Q: What does DFT-PBE give for TiBaO3 (Pm-3m, cubic) (at the lattice parameters of SrTiO3)?
A: The lowest ω_opt(Γ) (< 0 if imaginary) is -98.64 1/cm.

Task: estimate the PBE0@PBE result for a two-dimensional crystal of BiSb3S6 (uniaxial strain εyy = +0.5%, y in-plane and ⊥ shortest lattice vector) (remark: doubtful).
Answer: electron affinity χ 3.3 eV

Q: What does vdW-DF give for ordered Ta0.5Nb0.5N (Pmma, orthorhombic) (+0.5% uniaxial strain parallel to [010])?
A: The calculated band gap Eg is 0.0 eV.

Task: estimate the GFN1-xTB (tight binding) result for Ti4VC5 (R-3m).
Answer: elastic tensor component C44 134.4 GPa, Voigt-Reuss-Hill Poisson ratio ν_VRH 0.285, isotropic aggregate VP 9.086 km/s, polycrystalline transverse sound velocity 4.982 km/s and Debye temperature derived from elastic moduli 782.8 K

Task: estimate the DFT-PBE result for NaCl-type MnTe (remark: not the ground state).
Answer: cell length a 5.764 angstrom, calculated density 6.332 g cm⁻³ and average nearest-neighbour interatomic distance 2.882 angstrom
Experiment gives it a = 6.03 Å (B1, high-temperature modification, stable above 1040 C). Experiment gives MnTe (α, NiAs type, P63/mmc) a density of 6.062 g/cm³ (298 K, X-ray unit cell volume).

Task: estimate the LDA (VWN) result for D023 Al3Zr (I4/mmm, tetragonal).
Answer: density of states N(E) averaged over approximately EF ± 0.2 eV 0.273 states/eV per atom

Task: estimate the DFT-PBE result for Sn2GeSi3N8 (C2, monoclinic).
Answer: minimum first-shell distance around N 1.745 angstrom and maximum distance from N to its first-shell neighbors 2.045 angstrom

Task: estimate the PBE+D3(BJ) result for Pt3S2Se4 (C2/m, monoclinic) (ordered C2/m structure with 44% unlike-atom pairs).
Answer: average volume per atom 19 Å3/atom